Within r²SCAN, the aluminum–vanadium anti-site defect pair in A15 V3Al (charge: 0) is found to have an energy to exchange two nearby atoms of 0.44 eV.
The (20-1) surface plane of Sb3Se4 (C2/m) (outermost layer Se, subsurface Sb, Se and Sb) was studied in r²SCAN+rVV10, where its outer atoms move out from slab middle (Se) equals -0.89 Å.
Ca2NiCu (R3m) was studied in r²SCAN+rVV10, where its exfoliation energy equals 52.8 meV/Å², its exfoliation energy equals 186 meV/atom, its layer states at Fermi level equals 0.89 per eV per atom, its layer work function equals 3.07 eV and its layer thickness between outermost nuclei equals 3.55 Å.
A Ge-on-Si antisite in GeSi2O6 (C2/c) (in the growth that favours it most) was studied in r²SCAN with HSE06 band edges (remark: further charges may be stable), where its formation energy with Fermi level at valence band top (charge 0) equals 0.43 eV.